First-principles data

r2SCAN run on O1 Zr3 (P6_322), (21-31) facet finished: surface energy = 1.92 J/m²
r2SCAN run on Fe2 Mn1 N3 (Imm2), (101) facet finished: surface energy = 1.26 J/m²
r2SCAN+U run on Fe1 Li1 O7 P2 (C2), (132) facet finished: surface energy = 0.92 J/m²
r2SCAN run on C4 Ge1 Mn8 Pr4 Si3 (Pmm2), (111) facet finished: surface energy = 1.58 J/m²
PBEsol run on Ba1 O3 Ta1 (Pm-3m), (111) facet finished: surface energy = 1.60 J/m²
r2SCAN run on LiBe4H4(BH4)5 (I-4), (100) surface (remark: perhaps lowered by a distortion) finished: surface energy = 0.13 J/m²
r2SCAN run on Au1 Bi1 Cs2 (Cmme), (101) facet finished: surface energy = 0.17 J/m²
r2SCAN run on Co1 Cr1 Er1 Si2 (P4/nmm), (103) facet finished: surface energy = 1.84 J/m²
r2SCAN run on ScFe2 (Fd-3m), (100) surface finished: surface energy = 2.01 J/m²
r2SCAN run on Fe1 Mn2 Ru1 (I4/mmm), (100) facet finished: surface energy = 2.26 J/m²
r2SCAN run on Mg3ZnO4 (Pm-3m), (310) surface finished: surface energy = 1.48 J/m²
r2SCAN+rVV10 run on Ga1 In1 S3 (P6_1), (11-20) facet finished: surface energy = 0.56 J/m²
r2SCAN run on Fe5 La1 P3 (Pnma), (102) facet finished: surface energy = 1.32 J/m²
r2SCAN run on B12 Be1 N2 (R-3m), (10-17) facet (remark: may be polar) finished: surface energy = 3.46 J/m²
r2SCAN run on Pt1 Sn1 Y1 (Pnma), (100) facet finished: surface energy = 1.32 J/m²
r2SCAN run on La1 O3 Y1 (Ibca), (111) facet finished: surface energy = 0.84 J/m²
r2SCAN run on Ba2 Ir2 La2 Mg1 O12 (R-3), (0001) facet finished: surface energy = 0.48 J/m²
PBEsol run on Co1 Cr1 La1 Si2 (P4/nmm), (104) facet finished: surface energy = 1.71 J/m²
r2SCAN+rVV10 run on Ag1 As3 (I-42d), (211) facet finished: surface energy = 0.49 J/m²
r2SCAN run on tetragonal NaBH4 (P4_2/nmc), (110) facet finished: surface energy = 0.13 J/m²
PBEsol run on Mn3 Ti1 V1 Zr1 (P6_3mc), (11-22) facet, non-spin-polarized finished: surface energy = 2.89 J/m²
r2SCAN+rVV10 run on Ag1 Cd2 Te3 Tl1 (P6_3/mmc), (0001) facet finished: surface energy = 0.29 J/m²
r2SCAN+rVV10 run on B3 O6 Sb1 (C2), (111) facet finished: surface energy = 0.79 J/m²
r2SCAN run on Mg2Si5N8 (Cc), (111) surface (remark: may be polar) finished: surface energy = 2.30 J/m²